DFT results

copper impurity diffusion along the Σ7 [-111](321) STGB of FCC gold
functional: PBEsol
remark: the same calculation in r2SCAN missed its lab check; may depend on the cell's width
Cu interstitial/interstitialcy migration energy, [-111] direction: 1.02 eV
Cu interstitial/interstitialcy migration energy, [1-45] direction: 1.02 eV